Calculations on the point defect Cl_F (next to 4 Rb) in rubidium palladium fluoride Rb₃PdF₅ (P4/mbm) (1/20 substitution) with PBEsol yield a substitution energy of 1.53 eV.